Q: What does GGA-PBE give for NdAuSb (space group P63/mmc) (remark: 4f moments left out)?
A: The magnetization M is 0.00 μ_B/atom.

Q: What does r2SCAN meta-GGA give for K2BaAg2(CN)4 (space group I-4m2)?
A: The magnetization M is 0.00 μ_B/atom.

Q: What does GGA-PBE give for RbVO2 (space group I-42d)?
A: The magnetization M is 0.50 μ_B/atom.

Task: estimate the r²SCAN+D4 result for LaO(OH) (space group Pmn21).
Answer: magnetization M 0.00 μ_B/atom

Q: What does r²SCAN+rVV10 give for marcasite-type NaO2?
A: The magnetization M is 0.00 μ_B/atom.

Q: What does r²SCAN+rVV10 give for NaSnC4 (space group P-3m1)?
A: The magnetization M is 0.00 μ_B/atom.

Q: What does r2SCAN meta-GGA give for ScB2C (space group Pbam)?
A: The magnetization M is 0.00 μ_B/atom.

Task: estimate the r2SCAN meta-GGA result for CoRuF8 (space group P-1) (remark: the magnetic order is undecided).
Answer: magnetization M 0.00 μ_B/atom